YAl3N4 (#8), interstitial S atom | r²SCAN | volume that one added S atom takes up 19.1 Å³ | change of the cell's net moment with one S atom added 0.00 μB
Zr3Zn2O (#213), interstitial S atom | r²SCAN | volume that one added S atom takes up 18.8 Å³ | change of the cell's net moment with one S atom added -4.66 μB
Mo5B3 (#140), interstitial S atom | r²SCAN | volume that one added S atom takes up 16.0 Å³ | change of the cell's net moment with one S atom added 0.00 μB
Zr2Ta2C3 (#12), interstitial S atom | r²SCAN (remark: with one C atom pushed out of its site) | volume that one added S atom takes up 9.0 Å³
Zr3PbO (#63), interstitial S atom | r²SCAN (remark: with one O atom pushed out of its site) | volume that one added S atom takes up 27.8 Å³
Hf5Si3N (#193), interstitial S atom | r²SCAN (remark: with one N atom pushed out of its site) | volume that one added S atom takes up 17.9 Å³
Y4Si3 (#220), interstitial S atom | r²SCAN (remark: with one Si atom pushed out of its site) | volume that one added S atom takes up 15.6 Å³